At the DD-PBE0 on HSE06 geometries level, a scandium dopant on a zirconium site adjacent to a nitrogen dopant on an oxygen site (Sc_Zr–N_O) in m-zirconium(IV) oxide (charge +1, spin 1/2, on the O site with 3 Zr at a mean 2.09 Å, about C1 symmetry, nucleus: Zr with 6 O at 2.06 to 2.27 Å and 1 N at 2.25 Å, 2.25 Å from the atom with the most spin) (remark: the isotropic part lacks core polarization) shows a ⁹¹Zr dipolar hyperfine term T (A∥ = a_iso + 2T) of 0.77 MHz.